bare Ru(0001), reaction Hf(NMe2)4 → Hf(NMe2)3* + NMe2* (Hf(NMe2)4 = tetrakis(dimethylamido)hafnium) at a full inhibitor layer of p-toluidine (bound by toluidine → C7H8N* + ½ H2; 1.9 per nm²), 1.57 nm² cell by optB88-vdW//r2SCAN+rVV10 (remark: not checked against measurements; the inhibitors move aside, over an unknown barrier) -> reaction energy (from the separated reactants to the adsorbed products) -0.30 eV
bare W(110) surface, reaction Hf(NMe2)4 → C8H23HfN4* + H* (by C-H scission; Hf(NMe2)4 = tetrakis(dimethylamido)hafnium) at a full inhibitor layer of CF3C2H4SH (bound by CF3C2H4SH → C3H4SF3* + ½ H2; 6.1 per nm²), 1.48 nm² cell, gas at 10 Pa by transition-state theory on r2SCAN+rVV10 (remark: not checked against measurements; from a constrained structure, not a true saddle; the final products' energy is unknown; with estimated vibrations) -> log10 of the net rate per site in s⁻¹, ignoring competing reactions (150 °C) -91.4, log10 of the net rate per site in s⁻¹, ignoring competing reactions (250 °C) -75.3, log10 of the net rate per site in s⁻¹, ignoring competing reactions (350 °C) -64.2
bare Cu(111) surface, bis(cyclopentadienyl)dimethylhafnium adsorbed on a full inhibitor layer of 3-hexyne (bound by hexyne → C6H9* + ½ H2; 2.7 per nm²), 1.48 nm² cell, gas at 10 Pa by transition-state theory on r2SCAN+rVV10 (remark: not checked against measurements; with estimated vibrations) -> log10 of the equilibrium fractional coverage by the intact molecule, ignoring reactions (250 °C) -9.2
hydroxylated monoclinic ZrO2(-111), with 4.5 bridging OH per nm², carrying the product of O-H* + MoO2(acac)2 → O-MoO2(acac)* + Hacac, reaction MoO2(acac)* + H2 → MoHO2* + Hacac, 1.33 nm² cell by r2SCAN+rVV10 -> length of the new Mo-H bond in the product 1.73 Å
amorphous SiO$_2$ dried to 1.4 free OH per nm², with strained Si atoms exposed, tricarbonyl(trimethylenemethane)ruthenium adsorbed on a full inhibitor layer of (dimethylamino)trimethylsilane (bound by SiMe3(NMe2) → SiC3H9* + C2H6N*; 0.7 per nm²), 1.45 nm² cell, gas at 10 Pa by transition-state theory on ωB97M-V//r2SCAN+rVV10 (remark: not checked against measurements; one patch of a glass that a learned potential made; the slab has a lower form; with estimated vibrations) -> log10 of the equilibrium fractional coverage by the intact molecule, ignoring reactions (250 °C) -6.7
native-oxide model for ruthenium consisting of a disordered RuO$_2$ layer on Ru(0001) with 3.8 OH per square nanometre, reaction O-H* + Ru(EtCp)2 → O-Ru(EtCp)* + EtCpH (Ru(EtCp)2 = bis(ethylcyclopentadienyl)ruthenium) at a full inhibitor layer of pyridine (bound by pyridine → pyridine*; 1.9 per nm²), less one molecule per cell,, 1.57 nm² cell, gas at 10 Pa by transition-state theory on optB88-vdW//r2SCAN+rVV10 (remark: not checked against measurements; its electronic state is in doubt; one patch of a glass that a learned potential made; with estimated vibrations) -> log10 of the net rate per site in s⁻¹, ignoring competing reactions (150 °C) -11.6, log10 of the net rate per site in s⁻¹, ignoring competing reactions (250 °C) -5.9, log10 of the net rate per site in s⁻¹, ignoring competing reactions (350 °C) -3.6
bare TiN(100), reaction Mo(CO)6 → Mo(CO)5* + CO* at a full inhibitor layer of acetic acid (bound by AcOH → C2H3O2* + ½ H2; 5.6 per nm²), less one molecule per cell,, 1.78 nm² cell by optB88-vdW//r2SCAN+rVV10 (remark: not checked against measurements) -> reaction energy (from the separated reactants to the adsorbed products) -0.55 eV
Si-H/NH-terminated β-Si$_3$N$_4$(0001) (6.0 and 6.0 nm⁻², respectively), reaction N-H* + Ru(EtCp)2 → N-Ru(EtCp)* + EtCpH (Ru(EtCp)2 = bis(ethylcyclopentadienyl)ruthenium), 1.50 nm² cell by r2SCAN+rVV10 (remark: this method missed its lab check on barriers) -> activation barrier (from the adsorbed state) 3.08 eV, transition-state energy (relative to the separated reactants) 2.33 eV
(-111) facet of monoclinic HfO$_2$ bearing 2.3 terminal and 2.3 bridging hydroxyl (OH) groups per square nanometer, reaction O-H* + HfCl4 → O-HfCl3* + HCl at a full inhibitor layer of (dimethylamino)trimethylsilane (bound by SiMe3(NMe2) + H* → SiC3H9* + C2H7N; 3.1 per nm²), 1.31 nm² cell, gas at 10 Pa by transition-state theory on r2SCAN+rVV10 (remark: not checked against measurements; a higher saddle may lie on the way; an unconfirmed saddle; with estimated vibrations) -> log10 of the prefactor of the reaction from the adsorbed state in s⁻¹ (250 °C) 11.2, log10 of the rate constant of the reaction from the adsorbed state in s⁻¹ (250 °C) -15.8
wurtzite CoO(0001) with 5.7 bridging OH per nm² (a model of native cobalt oxide), reaction Ru(acac)2(CO)2 → Ru(acac)(CO)2* + acac* (Ru(acac)2(CO)2 = bis(acetylacetonato)dicarbonylruthenium), 1.40 nm² cell, gas at 10 Pa by transition-state theory on r2SCAN+rVV10 (remark: this method missed its lab check on sticking probabilities; a lower path may exist; a lower, reacted state exists; the product can fall back, so it assumes a further step that takes 1 s) -> log10 of the net rate per site in s⁻¹, ignoring competing reactions (150 °C) -4.6, log10 of the net rate per site in s⁻¹, ignoring competing reactions (250 °C) -4.4, log10 of the net rate per site in s⁻¹, ignoring competing reactions (350 °C) -4.7, log10 of the net rate per site in s⁻¹, ignoring competing reactions (450 °C) -6.2
H-passivated Ge(100)-2×1 with each dimer atom bonded to one H, reaction Ge-H* + MoOCl4 → Ge-MoOCl3* + HCl, 1.28 nm² cell by optB88-vdW//r2SCAN+rVV10 (remark: r2SCAN+rVV10 missed its lab check on barriers; an electron probably moves on adsorption; the path was followed in a higher electronic state) -> activation barrier (from the adsorbed state) 1.04 eV
amorphous WO$_3$, OH coverage 4.1 nm⁻² (native WOx model), reaction MoCl5 → MoCl4* + Cl* at a full inhibitor layer of acetic acid (bound by AcOH + OH* → C2H3O2* + H2O; 3.4 per nm²), less one molecule per cell,, 1.46 nm² cell by r2SCAN+rVV10 (remark: an unconfirmed saddle; one patch of a glass that a learned potential made) -> Bader charge of the reacting W atom at the transition state 3.02 e, Bader charge of the reacting O atom at the transition state -1.02 e, Bader charge of the reacting Mo atom at the transition state 2.20 e, Bader charge of the reacting Cl atom at the transition state -0.54 e
bare Pt(111), H2O adsorbed on a full inhibitor layer of acetic acid (bound by AcOH → C2H3O2* + ½ H2; 7.2 per nm²), 1.67 nm² cell, gas at 10 Pa by transition-state theory on rev-vdW-DF2//r2SCAN+rVV10 (remark: r2SCAN+rVV10 missed its lab check on layers' densities and losses; includes a rearrangement of the surface) -> log10 of the equilibrium fractional coverage by the intact molecule, ignoring reactions (250 °C) -7.4
OH-terminated amorphous Al$_2$O$_3$ (7.2 OH nm⁻²), MoCl5 adsorbed on a full inhibitor layer of octylphosphonic acid (bound by OctPO3H2 → OctPO3H2*; 4.5 per nm²), 1.11 nm² cell by r2SCAN+rVV10 (remark: not checked against measurements; one patch of a glass that a learned potential made; the reference layer relaxed to a lower form; the slab has a lower form) -> molecular adsorption energy (negative if bound) -0.58 eV
Si(100)-(2×1), with one H on each dimer atom, reaction Si-H* + MoO2(acac)2 → Si-MoO2(acac)* + Hacac (MoO2(acac)2 = bis(acetylacetonato)dioxomolybdenum), 2.36 nm² cell by r2SCAN+rVV10 (remark: this method missed its lab check on barriers) -> activation barrier (from the adsorbed state) 2.12 eV, transition-state energy (relative to the separated reactants) 1.34 eV
hydroxylated (0001) surface of hexagonal La$_2$O$_3$ with 10.0 OH groups per nm², reaction O-H* + HfCl4 → O-HfCl3* + HCl at a full inhibitor layer of aniline (bound by aniline + OH* → C6H6N* + H2O; 3.3 per nm²), 1.20 nm² cell, gas at 10 Pa by transition-state theory on optB88-vdW//r2SCAN+rVV10 (remark: not checked against measurements; from a constrained structure, not a true saddle; the slab has a lower form; the surface has many forms, and lower ones may exist; with estimated vibrations) -> log10 of the net rate per site in s⁻¹, ignoring competing reactions (150 °C) -6.9, log10 of the net rate per site in s⁻¹, ignoring competing reactions (250 °C) -5.5, log10 of the net rate per site in s⁻¹, ignoring competing reactions (350 °C) -4.6
AlN(0001), with NH2 on three in four of the top Al atoms and NH3 on the rest, carrying the product of N-H* + Ru(EtCp)(dmpd) → N-Ru(EtCp)* + Hdmpd, reaction Ru(EtCp)* + H2 → RuH* + EtCpH, 1.00 nm² cell, gas at 10 Pa by transition-state theory on rev-vdW-DF2//r2SCAN+rVV10 (remark: not checked against measurements; a structure isn't fully relaxed; the polar slab has an unscreened field; the precursor's own reaction is doubtful) -> Arrhenius activation energy of desorption of the gaseous product (250 °C) 2.13 eV, log10 of the rate constant of desorption of the gaseous product in s⁻¹ (250 °C) -2.0
a-MoO$_3$ surface (4.1 OH nm⁻²) representing the native oxide of molybdenum, reaction [C2H3O2]* + MoO2Cl2 → Cl* + [C2H3O2]MoO2Cl* at a full inhibitor layer of acetic acid (bound by AcOH + OH* → C2H3O2* + H2O; 4.1 per nm²), 1.46 nm² cell by rev-vdW-DF2//r2SCAN+rVV10 (remark: not checked against measurements; one patch of a glass that a learned potential made; the reference layer relaxed to a lower form) -> reaction energy (from the separated reactants to the adsorbed products) -0.65 eV